First-principles data

MACE-MPA-0 (machine-learned potential) predicts that neutral V_Y (site 1 of 2) in Y6SbTe3S2 [C2/m, monoclinic] (36-atom cell, chemical potentials of the pure elements) has a defect formation energy of 1.26 eV.
r2SCAN gives neutral Ge_Mn in orthorhombic MnNiGe [Pnma, orthorhombic] (24-atom cell, chemical potentials of the pure elements) a defect formation energy of 2.36 eV.
PET-OMAD-S (machine-learned potential) predicts that neutral V_Y (next to 3 As, 2 P and 1 S) in Y8As4P3S [R-3m, rhombohedral] (32-atom cell, chemical potentials of the pure elements) has a defect formation energy of 5.35 eV.
r2SCAN-L predicts that a neutral Ag interstitial in CaAgZnSi2 [I-4m2] (25-atom cell, from the pure elements) (remark: doubtful: it includes the strain energy of another functional's geometry) has a defect formation energy of 2.64 eV.
HSE06 gives neutral V_Na (site 1 of 2) in Na2SrPbCl6 [R3, rhombohedral] (40-atom cell, chemical potentials of the pure elements) (remark: doubtful: it includes the strain energy of another functional's geometry) a defect formation energy of 5.10 eV.
SCAN+rVV10 gives neutral V_As in H2MnAsO5 [C2/c, monoclinic] (36-atom cell, chemical potentials of the pure elements) (remark: not the ground state; doubtful: it includes the strain energy of another functional's geometry) a defect formation energy of 9.36 eV.
SOGGA predicts that neutral V_Rh (12-fold site) in BaRh6Ge4 [P-6m2, hexagonal] (33-atom cell, chemical potentials of the pure elements) (remark: doubtful: it includes the strain energy of another functional's geometry) has a defect formation energy of 1.22 eV.
r2SCAN+SOC gives neutral V_Cu in MgZr4Cu [P4/mmm, tetragonal] (24-atom cell, chemical potentials of the pure elements) a defect formation energy of 1.05 eV.
r2SCAN predicts that neutral V_Si (site 1 of 3) in La2RhNi3Si4 [P-4m2, tetragonal] (30-atom cell, chemical potentials of the pure elements) has a defect formation energy of 2.27 eV.
HSE06 predicts that a neutral Zn-on-Cu antisite (5-fold site) in La3Cu4Zn7 [C2/m] (28-atom cell, from the pure elements) (remark: doubtful: it includes the strain energy of another functional's geometry) has a defect formation energy of -0.18 eV.
r2SCAN predicts that neutral V_Al in Hf4AlC2Se [P-6m2, hexagonal] (32-atom cell, chemical potentials of the pure elements) has a defect formation energy of 2.92 eV.
PBEsol gives neutral v_Ti (site 2 of 3) in HfTi3VN5 [Cm, monoclinic] (30-atom cell, chemical potentials of the pure elements) a defect formation energy of 3.17 eV.